First-principles data

Q: What does B2GP-PLYP-D3(BJ)//ωB97X-D3(BJ) give for e + AsO2I → O + AsOI+ + 2e (dissociative ionization, gas phase) (remark: not checked against measurements)?
A: The thermodynamic energy threshold E_thr at 0 K is 12.41 eV.